Computed values

Compound  Space group  Method  Result
InGaAl₅PAs₆  Cm  PET-OMAD-S (machine-learned potential)  Hill-averaged shear modulus GH 34.84 GPa; aggregate Young's modulus Y (VRH) 89.01 GPa; ω_max(Γ) of the simulation cell 407.5 1/cm; mixing enthalpy with respect to P1 In₂Al₅PAs₆ and P1 Ga₂Al₅PAs₆ 1.047 meV per atom; Poisson's ratio from the Hill-averaged bulk and shear moduli 0.277; estimated Vickers hardness (empirical correlation) 5.261 GPa
Si₇Ge  P4̄3m  Tersoff (force field)  Hill-averaged shear modulus GH 53.00 GPa; aggregate Young's modulus Y (VRH) 134.0 GPa; mixing energy relative to Si and Ge in the Fd3̄m structure 3.062 meV per atom; Poisson's ratio from the Hill-averaged bulk and shear moduli 0.264; estimated Vickers hardness (empirical correlation) 8.002 GPa; longitudinal sound velocity vl (polycrystalline) 7.759 km/s
K4SeTe  R-3m  PBEsol  Hill-averaged shear modulus GH 7.65 GPa; aggregate Young's modulus Y (VRH) 19.81 GPa; C11 25.67 GPa; C12 11.15 GPa; C13 11.33 GPa
Li2Ag  R3m  MACE-MPA-0 (machine-learned potential)  Hill-averaged shear modulus GH 8.84 GPa; aggregate Young's modulus Y (VRH) 24.16 GPa; C11 48.17 GPa; C12 32.74 GPa; C13 13.91 GPa; C33 55.68 GPa